First-principles data

Within HSE06, the C-Au pair (C_i–Au_Si) in diamond cubic Si (charge 0, spin 3/2, about Cs symmetry, nucleus: Si with 3 Si at 2.34 to 2.35 Å and 1 Au at 2.49 Å, 5.06 Å from the atom with the most spin, mean of 2 alike) (remark: a state with opposed spins is lower; the ground state is unsure; the isotropic part lacks core polarization) is found to have a smallest-magnitude principal value of the ²⁹Si hyperfine tensor of -34.3 MHz, a ²⁹Si hyperfine parameter A_2 (principal values ordered by magnitude) of -34.6 MHz and a ²⁹Si HF tensor principal value A_ii (largest in magnitude) of -66.8 MHz.

Within HSE06, a Fe substitutional on Si in quartz (SiO2) [P3_221] (charge -2, spin 2, about C2 symmetry, nucleus: Si with 4 O at 1.55 to 1.65 Å, 3.14 Å from the atom with the most spin, mean of 2 alike) (remark: the isotropic part lacks core polarization) is found to have a smallest-magnitude principal value of the ²⁹Si hyperfine tensor of -2.48 MHz, a ²⁹Si hyperfine parameter A_2 (principal values ordered by magnitude) of -2.88 MHz and a ²⁹Si HF tensor principal value A_ii (largest in magnitude) of -4.03 MHz.

Within HSE06, a Ti interstitial in beta-Si3N4 (charge +2, spin 1, about S6 symmetry, nucleus: Si with 4 N at 1.70 to 1.77 Å, 2.84 Å from the atom with the most spin, mean of 6 alike) (remark: the isotropic part lacks core polarization) is found to have a smallest-magnitude principal value of the ²⁹Si hyperfine tensor of -0.33 MHz, a ²⁹Si hyperfine parameter A_2 (principal values ordered by magnitude) of -0.48 MHz and a ²⁹Si HF tensor principal value A_ii (largest in magnitude) of -2.24 MHz.

Within HSE06, the H-vacancy pair (H_i–V_Si) in zinc-blende SiC (3C polytype, charge -1, spin 1, about C3v symmetry, nucleus: Si with 4 C at 1.88 to 1.89 Å, 4.65 Å from the atom with the most spin, mean of 6 alike) (remark: the isotropic part lacks core polarization) is found to have a smallest-magnitude principal value of the ²⁹Si hyperfine tensor of -0.94 MHz, a ²⁹Si hyperfine parameter A_2 (principal values ordered by magnitude) of -1.03 MHz and a ²⁹Si HF tensor principal value A_ii (largest in magnitude) of -2.28 MHz.